With r2SCAN+rVV10, we obtain for AsPtSe4 (C2/m) an interband ε2 (3 eV) of 21 and an interband ε2 (5 eV) of 7.8.

With r2SCAN+U, we obtain for Co4Ni3O12Y (Im-3) a nearest neighbours (Ni–O) of 1.86 Å, a nearest neighbours (Co–O) of 1.90 Å and a nearest neighbours (Y–O) of 2.51 Å.